| Compound | Space group | Case | lab value | Theory | Remark | Mean electron effective mass [electron masses] |
|---|---|---|---|---|---|---|
| monoclinic ordered Ta1.5Nb0.5O5 | Pm | - | - | DFT-PBE | doubtful: the differences between the cells may be largely numerical noise or rounding | 0.66 |
| Mg4GeSiO8 | C2/m | on the lattice of Mg4SnSiO8 | - | DFT (r2SCAN) | - | 0.35 |
| orthorhombic ordered Ge0.25Sn0.75O2 | Cmmm | - | - | DFT-PBE | - | 0.16 |
| monoclinic ordered AlSe0.875S0.125 | Cm | - | - | PBE+D3(BJ) | doubtful | 0.69 |
| rhombohedral LaYAl2O6 | R32 | +1.2% uniaxial deformation along [11-20] | - | r2SCAN+D3(BJ) | doubtful: the cells may differ in a second way, such as a distortion that only some of them made, so their differences needn't come from the stated change | 0.95 |
| rhombohedral Cs2CdSeSO6 | R3m | at 4.5 GPa | - | DFT (LDA) | - | 0.66 |
| SnGeS2 | P21/m | on the lattice of SnGeSe2 | - | DFT (LDA) | doubtful | 0.32 |
| γ-MgH2 | Pbcn | - | - | vdW-DF-cx | - | 0.52 |
| ScGa2AlO6 | R3 | - | - | BLYP | - | 0.37 |
| Ru4GeSi3 | P21 | - | - | DFT (r2SCAN) | doubtful: the gap is so narrow that the bands may be inverted | 1.39 |
| SnSiO4 | P2 | - | - | vdW-DF-cx | - | 0.64 |
| MnTiO3-II | - | at 2 GPa | - | DFT-PBEsol | doubtful | 2.29 |
| trigonal Al3P2As | P3m1 | - | - | DFT-PBEsol | - | 0.32 |
| rhombohedral ordered CdS0.6Se0.4 | R3m | at 4 GPa | - | DFT-PBEsol | - | 0.09 |
| tetragonal Zn2MgWO6 | I4/m | - | - | DFT (r2SCAN) | - | 0.34 |
| 4H-SiC | - | under biaxial strain of +2% in the (11-20) plane | unstrained SiC (4H, P63mc): electron mass 0.36 m_e (conductivity) | GFN1-xTB (tight binding) | - | 0.54 |
| Ge3Si3N8 | Pm | -3% uniaxial strain along [001] | - | DFT-PBEsol | - | 0.37 |
| willemite-II Si3N4 | I-43d | +3% biaxial strain in the (001) plane, other dimensions held | Si3N4 (amorphous): electron mass 0.5 m_e (film, approximate value) | r2SCAN+rVV10 | doubtful | 0.67 |
| hexagonal ordered Ge0.5Si0.5C | P-6m2 | - | - | r2SCAN+D3(BJ) | - | 0.46 |
| monoclinic HfZrN2O | Cm | under biaxial strain of +4.5% in the (010) plane | - | DFT-PBEsol | - | 2.20 |
| SnSiSe4 | C2 | - | - | DFT (r2SCAN) | - | 0.46 |
| trigonal ordered WSe1.5Te0.5 | P3m1 | -1% uniaxial deformation along [11-20] | - | rev-vdW-DF2 | doubtful | 0.47 |
| triclinic ordered Sn0.25Ge0.75Se | P-1 | - | - | rev-vdW-DF2 | - | 0.22 |
| rhombohedral ordered Mg3Sb1.5As0.5 | R-3m | - | - | DFT (r2SCAN) | - | 0.26 |